GaAl2BN4 (No. 121) / DFT-PBEsol / aggregate shear-wave velocity V_S: 5.902 km s⁻¹ / Debye temperature from elastic constants: 924.4 K
YScAg4 (No. 12) / r²SCAN+SOC / atomic volume: 19.9 Å³/atom